formula; symmetry; theory; result
ordered Rb1.5Li0.5PuSe3; C2/m; r2SCAN+rVV10; "b-axis hole mass mh,b 5.3 m0; effective mass of holes at 2° to the a-axis 6.3 m0; hole mass 2° off the ab-plane normal 33 m0"
MnNbVO6; Pca21; r2SCAN+U; "hole effective mass along the c axis 2.6 m0; b-axis hole mass mh,b 5.8 m0; hole effective mass along [100] 14 m0"
La2MgZnSe5; Cmc21; DFT-r2SCAN; "b-axis hole mass mh,b 0.44 m0; hole effective mass along the c axis 1.1 m0; hole effective mass along [100] 1.4 m0"
CaMgS2; Cmcm; DFT-r2SCAN; "hole effective mass along the c axis 0.45 m0; hole effective mass along [100] 0.99 m0; b-axis hole mass mh,b 1.4 m0"
KNa2InCl6; R3; r2SCAN+rVV10; "hole effective mass mh* in the (001) plane 27 m0; hole effective mass along the c axis 15 m0"
Ca6N3Br2F; P-3m1; DFT-r2SCAN; "hole effective mass mh* in the (001) plane 4.3 m0; hole effective mass along the c axis 48 m0"
europium(III) fluoride; P-3m1; DFT-r2SCAN; hole effective mass along the c axis 2.9 m0
Cs5AuBi2; R-3m; r2SCAN+rVV10; "hole effective mass mh* in the (001) plane 0.96 m0; hole effective mass along the c axis 0.79 m0"
RbNa2LaBr6; R3; r2SCAN+rVV10; "hole effective mass mh* in the (001) plane 5.6 m0; hole effective mass along the c axis 22 m0"
Tl3Zn2MnF9; P-3m1; r2SCAN+U; "hole effective mass mh* in the (001) plane 2.3 m0; hole effective mass along the c axis 3.7 m0"
CsCdNpSe3; Cmcm; r2SCAN+rVV10; "hole effective mass along [100] 0.36 m0; b-axis hole mass mh,b 23 m0; hole effective mass along the c axis 24 m0"
FrRhF4; C2/c; DFT-r2SCAN; "b-axis hole mass mh,b 4.1 m0; hole effective mass along the c axis 4.2 m0; hole effective mass perpendicular to the bc plane 10 m0"
C6H7NS; Pc; r2SCAN+rVV10; "effective mass of holes at 10° to the a-axis 1.8 m0; b-axis hole mass mh,b 10 m0; hole mass 10° off the ab-plane normal 11 m0"
ordered LiTa0.5Nb0.5O3; P4mm; DFT-r2SCAN; "hole effective mass mh* in the (001) plane 2.6 m0; hole effective mass along the c axis 1.1 m0"
Li2UMo2O10; P-1; DFT-r2SCAN; "mh* (7° from b) 11 m0; valence-band hole effective mass at an angle of 15° to the reciprocal axis a* 14 m0; hole mass 5° off the ab-plane normal 27 m0"
Y3TaO7; P-1; DFT-r2SCAN; "mh* (19° from b) 1.8 m0; mh* (13° from c) 6.0 m0; valence-band hole effective mass at an angle of 19° to the reciprocal axis a* 11 m0"
magnesium tetrafluoroborate; C2/m; r2SCAN+rVV10; "valence-band hole effective mass at an angle of 2° to the reciprocal axis a* 10 m0; b-axis hole mass mh,b 14 m0; mh* (2° from c) 29 m0"
Ce(CO3)2; I-42d; DFT-r2SCAN; "hole effective mass mh* in the (001) plane 3.0 m0; hole effective mass along the c axis 3.6 m0"
CeMnCl6; C2/m; r2SCAN+U+rVV10; "hole effective mass mh* at 7° to the [101] axis 1.0 m0; b-axis hole mass mh,b 2.4 m0; hole effective mass mh* at 7° to the [10−1] axis 38 m0"
K4ZrS4; P-1; r2SCAN+rVV10; "hole effective mass mh* at 27° to the [10−1] axis 5.4 m0; hole effective mass mh* at 11° to the [111] axis 9.3 m0; hole effective mass mh* at 25° to the [1−11] axis 23 m0"
Ca2Al3O6F; P-1; DFT-r2SCAN; "mh* (7° from b) 9.0 m0; hole mass 10° off the ab-plane normal 13 m0; effective mass of holes at 12° to the a-axis 24 m0"
fergusonite yttrium niobate; -; DFT-r2SCAN; "hole mass 22° off the ab-plane normal 1.3 m0; effective mass of holes at 22° to the a-axis 2.3 m0; b-axis hole mass mh,b 7.1 m0"
Li2FeIn(P2O7)2; P1; r2SCAN+U; "effective mass of holes at 4° to the a-axis 11 m0; hole effective mass at 15° from the normal to the ac plane 49 m0"
NaCmCl4; P-1; r2SCAN+rVV10; "hole mass 8° off the ab-plane normal 2.1 m0; mh* (2° from b) 6.6 m0; valence-band hole effective mass at an angle of 9° to the reciprocal axis a* 20 m0"